RuIr2Co2, (0001)-oriented film, about 10 Å thick (on the ordered crystal's own axes) by optB86b-vdW → magnetization M 0.5 μB per atom
ordered Cs0.25K0.75HfTe2 [R3m] by PET-OMat-S (machine-learned potential) → Debye temperature derived from elastic moduli 171.5 K